First-principles data

Calculations on a defect pair of potassium at an interstitial site and tin at the silicon position (K_i–Sn_Si) in α-quartz SiO2 [P3221] (charge +1, atom: O with 1 Si at 1.62 Å, 1 Sn at 1.94 Å and 1 K at 2.85 Å, 1.9 Å from the defect) with PBEsol ΔSCF on r²SCAN geometries (remark: such values missed their lab check) yield an O 1s core-level shift relative to the perfect crystal of 0.32 eV.
With PBEsol ΔSCF on HSE06 geometries, we obtain for an O atom (bonded to 3 Hf at 2.03 to 2.27 Å; 4.6 Å from the defect's centre; 3.3 Å into the amorphous HfO2 from the interface) at an O vacancy with added H (charge +1; 1.7 Å into the amorphous HfO2 from the interface) in a stack of HfO2 on Si(001) (remark: atoms' shifts narrowly missed their lab check; one small model of the interface; atoms move off their sites; the passivant doesn't stay bonded at the defect) a ΔBE(O 1s) vs. the interior mean of defect-free amorphous HfO2 of -0.39 eV, an initial-state O 1s CLS vs. the mean line of the defect-free a-HfO2 interior of -0.21 eV and a final-state term in ΔE_B(O 1s), taking the interior mean of the defect-free amorphous HfO2 as zero of -0.18 eV.
With PBEsol ΔSCF on r²SCAN+rVV10 geometries, we obtain for an O atom (bonded to O, and to Ga of the surface) of intact adsorbed O3 on bare In0.5Ga0.5As (110) substrate (at a coverage of 0.69/nm²) (remark: not checked against measurements; the alloy is an ordered stand-in; at best metastable, as a reacted form is lower; less sure, as electrons probably drifted into a level that the hole pulls down) a ΔBE(O 1s) vs. O bonded to O in O3(g) of -6.03 eV.
Calculations on an O atom (of a hydroxyl; neighbours Ga at 1.83 Å (which has 4 O), Zn at 1.98 Å (4 O); H at 1.002 Å; 1.0 Å from the defect) at an O vacancy holding two H (charge +2; as one H on metal and a hydroxyl; the missing O was bonded to 2 Ga and 1 Zn; nearest metals Ga at 1.9 Å, Ga at 1.9 Å, Ga at 2.9 Å, Zn at 3.0 Å and Zn at 3.3 Å) in a-GaZnO (Ga:Zn = 1:2) with LAK ΔSCF on r²SCAN geometries (remark: a learned potential made the glass; without the cell's charged background, about 0.2 eV higher per unit of positive charge) yield a core-electron binding energy shift ΔCEBE of O 1s from the O mean in the defect-free film of 1.27 eV.